Simulation summary

crystal & space group & system & functional & surface energy γ [J m-2] \\
\hline
(10$\bar{1}$0)-oriented Ga$_3$RhSc$_3$Si$_2$ surface & P$\bar{6}$2m, hexagonal & 22.6 Å film & PET-OMat-S (machine-learned potential) & 1.25 \\